{"compound": "amorphous InGaZnO4 of low density (5.24 g/cm³)", "system": "14 O atoms (those within 4 Å of the defect) at an O vacancy (charge 0; the missing O was bonded to 1 In, 1 Ga and 1 Zn; nearest metals Ga at 1.5 Å, In at 1.9 Å, Zn at 3.0 Å, Zn at 3.4 Å and Zn at 3.7 Å)", "method": "r2SCAN", "remark": "not checked against measurements; a learned potential made the glass", "average defect-induced change in the initial-state O 1s binding energy of the same atoms [eV]": 0.05}